First-principles data

Q: What does PBEsol give for the H adatom on the (111) surface of Pt [Fm3̄m] (unreconstructed, with the A step (close-packed, with a square microfacet), on the vicinal (557) surface with terraces 13.6 Å wide, one H per 8.3 Å of step, with H at the step, in an fcc hollow, bonded to 2 Pt of the terrace and 1 Pt of the step's edge) (remark: not checked against measurements; on a coarse k-mesh; may be a saddle)?
A: The E − E(most stable step site) is 0.25 eV.

Task: estimate the ωB97M-V//ωB97X-D3(BJ) result for I atom loss from gas-phase MoCl₄I⁻ to give MoCl₄⁻ (remark: not checked against measurements; unsure, as CCSD(T) disagrees).
Answer: dissociation energy D_0 1.84 eV

Task: estimate the PBEsol result for a 3-atom Ru cluster on TiN(111), with a full layer of O in the places of the next N, and H on one O in three (unreacted with the surface) (remark: the same calculation in r2SCAN+rVV10 missed its lab check; rests on an intact structure that is metastable against reacting with the surface; its magnetic state differs between methods; an idealized termination).
Answer: energy of the heaped or upright form less the flat-lying form -0.50 eV

Q: What does r²SCAN give for a Zn atom (bonded to 4 O; 3.85 Å from the defect) at an O vacancy holding one H (charge -1; as H on metal; the missing O was bonded to 2 In and 1 Ga; nearest metals Ga at 1.6 Å, In at 2.3 Å, Ga at 3.3 Å, In at 3.6 Å and In at 3.7 Å) in amorphous InGaZnO₄ with a low mass density of 4.75 g cm⁻³ (remark: not checked against measurements; a learned potential made the glass; metals trap two of the electrons, and in HSE06 such forms are almost never as stable as charge +1; without the cell's charged background, about 0.2 eV higher per unit of positive charge; with the core hole its sign may differ)?
A: The initial-state Zn 1s core-level binding energy shift relative to the Zn average in the defect-free film is -0.58 eV and the initial-state Zn 1s core-level binding energy shift relative to the same atom in the defect-free structure is -0.38 eV.

Q: What does RPBE//r2SCAN+rVV10 give for the etch reaction NiCl2(s) + 2 H(Me2amd)(g) → Ni(Me2amd)2(g) + 2 HCl(g) (Me2amd = N,N'-dimethylacetamidinate) of bulk NiCl2 [R-3m] (remark: only r2SCAN+rVV10 has a lab check's verdict)?
A: The overall reaction energy per removed atom is 1.41 eV.

Q: What does rev-vdW-DF2//r2SCAN+rVV10 give for the etch step (*N)2(*NH)Ge(NH2) + HF(g) + H2O(g) → (*N)2(*NH)GeF + H2O(g) + NH3(g) (HF replacing NH2, with H2O as the proton's relay; Ge in place of the reacting Si atom) on β-Si3N4(0001) with 6.0 NH2 and 6.0 NH per nm² (1.50 nm² cell) (remark: r2SCAN+rVV10 missed its lab check on barriers)?
A: The activation barrier relative to the adsorbed reactants is 0.74 eV, the saddle-point energy relative to the separated-reactant asymptote is -0.54 eV, the reverse barrier height measured from the adsorbed product state is 0.73 eV and the max(E_later − E_earlier) over all pairs of states on the reaction pathway, desorption included is 0.74 eV.

Task: estimate the PBEsol result for polar orthorhombic (Pca21) HfO2 with Be on 3.12% of the cation sites and compensating vacancies on 1.56% of the O sites ((111) film at +2% biaxial strain, one quasi-random Hf31BeO63 cell) (remark: not checked against measurements).
Answer: mean static dielectric constant at fixed strain 24.5, ε_zz^S (static, z along the film normal) 24.1, direction-averaged optical permittivity 5.02, low-frequency dielectric constant along [100], the long axis, at constant strain 20.7, b-axis static k value at fixed strain 26.7 and κ along the polar axis c (static, fixed strain) 26.1

Task: estimate the HSE06 + Boltzmann transport with a constant mean free path result for CrB-type SrSi (r2SCAN structure, axes c < a < b) (remark: not checked against measurements).
Answer: orbital MR (B ⊥ I, Bλ = 100 T nm, three-axis average) 1.2 %, orbital MR (B ⊥ I, Bλ = 1000 T nm, three-axis average) 63 %, three-axis-averaged longitudinal orbital magnetoresistance at Bλ = 100 T·nm 0.35 % and three-axis-averaged longitudinal orbital magnetoresistance at Bλ = 1000 T·nm 8.8 %

Task: estimate the RPBE on r2SCAN+rVV10 geometries result for Pd single atom + V_S(top) in free-standing 1T-ZrS₂ monolayer (remark: not checked against measurements).
Answer: energy barrier for penetration through the sheet from above, measured from the landing site 1.96 eV and activation energy for passing through the sheet from below, starting from the landing site 1.52 eV

Q: What does ωB97M-V//r2SCAN+rVV10 give for AlCl₃ on a free-standing WSe₂ monolayer (coverage 0.66 per nm², intact) (remark: not checked against measurements; counts from the monomer, though the vapour can be largely dimers)?
A: The energy of adsorption, negative when adsorption is favorable is -0.82 eV.

Q: What does CCSD(T)//ωB97X-D3(BJ) give for gaseous VI2 (name: vanadium diiodide) (remark: not checked against measurements; an electronic state is unsure; probably a little low, as the bonds to iodine come out too short)?
A: The EA_v is 1.74 eV.

Task: estimate the B2GP-PLYP-D3(BJ)//ωB97X-D3(BJ) result for the gas-phase dissociative electron attachment e⁻ + Co(EtCp)H → Co(EtCp) + H⁻ (remark: not checked against measurements).
Answer: 0 K thermochemical limit for the reaction 2.15 eV

Task: estimate the RPBE result for Zn at the (11-22)[1-100] symmetric tilt grain boundary in hcp Ru (one solute atom per 0.95 nm²) (remark: only its sign in r2SCAN was checked against measurements).
Answer: free-surface minus interface segregation energy per solute atom (Rice-Wang, negative = embrittling), with the most stable site on either fracture surface -1.18 eV

Task: estimate the rev-vdW-DF2 on r2SCAN+rVV10 geometries result for the reaction Si-H + HF → Si-F + H2 of one molecule with one Si-H bond in hydrogenated amorphous silicon nitride (SiN:H) with 20% H (modelled as Si44N62H26) (mean over 3 typical bonds) (remark: barely checked against measurements; the glass is a bond-switching model; probably about 0.2 eV too low, to judge by coupled cluster on molecules).
Answer: relative TS energy ΔE_TS (w.r.t. the gas-phase reactant and guest-free glass) 1.24 eV and ΔE‡ relative to the molecule's lowest minimum beside the bond 1.63 eV

Task: estimate the PBE0-D3(BJ)//ωB97X-D3(BJ) result for the gas-phase dissociative ionization e⁻ + HNEtMe → CH2NHMe + CH3⁺ + 2 e⁻ (parent molecule: ethylmethylamine).
Answer: 0 K thermochemical limit for the reaction 13.33 eV

Task: estimate the LAK with a full core hole on r2SCAN geometries result for an O atom (neighbours Ga at 1.80 Å (which has 4 O), Ga at 1.83 Å (4 O), Ga at 2.34 Å (5 O); 2.99 Å from the defect) at an O vacancy (charge +2; the missing O was bonded to 1 Ga and 2 Zn; nearest metals Zn at 2.4 Å, Zn at 2.6 Å, Ga at 2.8 Å, Ga at 3.4 Å and Ga at 3.4 Å) in amorphous In-Ga-Zn oxide (In:Ga:Zn = 1:3:2) (1 eV broadening, energy scale calibrated to ZnO's measured peak) (remark: such values missed their lab check; a learned potential made the glass).
Answer: O K-edge onset energy (σ = 0.25 Mb) 531.64 eV, O K-edge XAS intensity-weighted average energy (IWAE, 528–548 eV) 538.70 eV, location of the 1st of 5 maxima in the O K-edge absorption cross-section 533.3 eV, energy of the 2nd of 5 maxima in the oxygen K-edge X-ray absorption spectrum 537.0 eV, E_peak (O K-edge absorption, peak 3 of 5) 539.1 eV and O K-edge XAS peak position (4th of 5 peaks) 544.7 eV

Task: estimate the rev-vdW-DF2 result for BCl₂/Co(0001).
Answer: q_ads (Bader) -0.40 e, work function change upon adsorption at one adsorbate per 0.85 nm² -0.13 eV and largest harmonic frequency of the adsorbed species 623 cm^-1

Q: What does PBEsol give for the fcc Rh(001) / 4 atomic planes of rock-salt TiN(001) / fcc Rh(001) junction (listed from the bottom up, matched at 5:4:5 surface cells, strained by up to 0.3%, each crystal's close-packed rows turned from the last one's by 27° then 27°) (remark: the same calculation in r2SCAN missed its lab check; an idealized interface)?
A: The adhesion energy per unit area at the upper Rh/TiN interface is 2.33 J m-2.

Task: estimate the rev-vdW-DF2 result for solid Zn(ptac)2(CH4O)2 (CH4O has SMILES CO) (molecular crystal, space group P-1, 1 formula unit per primitive cell) (remark: this method missed its lab check on differences between like compounds; this functional's sublimation energies depend on the pseudopotentials).
Answer: ΔE_sub (static, no vibrations) 190.9 kJ mol⁻¹, latent heat of sublimation at 298 K, estimated by subtracting 2RT from the static energy 185.9 kJ mol⁻¹, intermolecular cohesive energy (molecules fixed in their crystal conformation) 218.0 kJ mol⁻¹ and molecular relaxation energy (gas-phase minimum minus isolated molecule at its crystal geometry) -27.2 kJ mol⁻¹

Task: estimate the HSE06 on r2SCAN+rVV10 geometries result for Mg-doped polar orthorhombic HfO₂ (Pca2₁) with Mg on 3.12% of cation sites and charge-compensating vacancies on 1.56% of O sites ((111) film at -3% biaxial strain, one quasi-random Hf31MgO63 cell, uniform polarization reversal through the tetragonal structure).
Answer: calculated band gap E_g (at the transition state) 5.52 eV

Q: What does ωB97X-D3(BJ) give for gaseous SiH2I⁺ (singlet, cation of: iodosilyl radical)?
A: The net Hirshfeld charge on the Si atom is 0.65 e, the per-atom H Hirshfeld charge is 0.02 e and the net Hirshfeld charge on the I atom is 0.31 e.

Task: estimate the optB88-vdW//rev-vdW-DF2 result for the reaction Al(N(CH3)2)(CH3)* → Al(CH3)* + N(CH3)2* on W(110) (remark: the same calculation in rev-vdW-DF2 missed its lab check).
Answer: E_TS − E_IS, with the adsorbed reactant as initial state 0.32 eV

Task: estimate the rev-vdW-DF2 result for the CH₃ + O → CH₂ + OH reaction with all species adsorbed on Ir(111) (remark: not checked against measurements).
Answer: ΔE_r (each adsorbed species calculated separately) 0.17 eV

Task: estimate the r2SCAN-D4//ωB97X-D3(BJ) result for the dissociative attachment process e + IrOF → F⁻ + IrO in the gas phase (remark: not checked against measurements; a ground state's spin is unsure).
Answer: 0 K thermochemical limit for the reaction 2.14 eV